Au1 Ge2 In3 Y3 (space group P-62m)
functional: r2SCAN
compression modulus: 78 GPa

Co3Pt7 (space group C2/m)
functional: r2SCAN
compression modulus: 241 GPa

Ba4 Mn3 O12 Zr1 (space group R-3m)
functional: r2SCAN+U
compression modulus: 134 GPa

Ba2 N3 Ta1 (space group Cmcm)
functional: r2SCAN
compression modulus: 78 GPa

In1 Sc1 Ti1 Zr1 (space group P4/nmm)
functional: r2SCAN
compression modulus: 83 GPa

C3 Nb2 Ta1 (space group C2/m)
functional: r2SCAN
compression modulus: 321 GPa

B4 Ru1 Yb1 (space group Pbam)
functional: r2SCAN
compression modulus: 222 GPa

In1 Ni2 Sn1 (space group Pmm2)
functional: r2SCAN
compression modulus: 123 GPa